Simulation summary

[r2SCAN+rVV10] the 180° domain wall on (21-30) in wurtzite GaN, an IDB* with a kink every 2½ cells, whose step moves those kinks, at +4% biaxial strain across the polar axis: mean Ga bond length inside a domain = 1.985 Å, mean bond length dav of Ga in the domain-wall layer = 1.982 Å, average bond distance around Ga in the transition state of domain-wall migration = 1.990 Å